Calculated properties

1. SnBi12O20 [I23, no. 197], uniaxial [111] strain of -3.6%: DFT (r2SCAN) unit-cell parameter a 10.22 angstrom, crystallographic density D_x 9.173 g/cm^3, nearest-neighbor distance averaged over all atoms 2.078 angstrom, distance from oxygen to the closest atom in its first coordination shell 1.956 angstrom, longest O bond length in the first coordination shell 2.260 angstrom, mean ε_trans 1.224 %